La6GaSb2 [P-62m], (10-10) surface, 14.7 Å film / HSE06 / electron work function 2.84 eV
Fe4IrAl5, thin film exposing the (110) face, around 8 Å in thickness / r2SCAN (remark: doubtful) / electron work function 4.43 eV
Hf3Pd5 [P4/mmm], (110) face, 12.0 Å thick layer / mBEEF / density of electronic states g(E) within roughly 0.2 eV on either side of the Fermi level 0.530 states/eV per atom
HfTi3Mo4N4 [I4mm] / MACE-MPA-0 (machine-learned potential) / isotropic shear modulus μ (Hill approximation) 102.8 GPa / E_VRH 268.9 GPa / highest phonon frequency at q = 0 for the cell used in the calculation 569.2 cm⁻¹ / mixing enthalpy with respect to P4/nmm HfMoN and P4/nmm TiMoN 9.716 meV/atom / polycrystalline Poisson's ratio ν (Hill average) 0.308 / speed of sound (longitudinal, polycrystalline) 6.522 km s⁻¹
Co2Ge [P4/nmm] / r2SCAN+rVV10 / density of electronic states g(E) within roughly 0.2 eV on either side of the Fermi level 0.704 states/eV per atom / spin polarization P close to the Fermi level -38.19 % / maximum local spin moment 1.432 μ_B
CuTiGe [I4/mmm], (100) face, 10.8 Å thick layer / HSE12 (remark: doubtful: it includes the strain energy of another functional's geometry) / E_surf 2.32 J m⁻²
MgScPt, thin film exposing the (001) face, about 8 Å thick, orientation given in the ordered crystal's axes, with hafnium in place of the outermost scandium / PBEsol / electron work function 3.92 eV
NiCu4 [I4/mmm] / EAM (force field) / isotropic shear modulus μ (Hill approximation) 54.23 GPa / E_VRH 144.6 GPa / elastic constant C11 242.4 GPa / elastic constant C12 67.69 GPa / elastic constant C13 125.0 GPa / elastic constant C33 181.7 GPa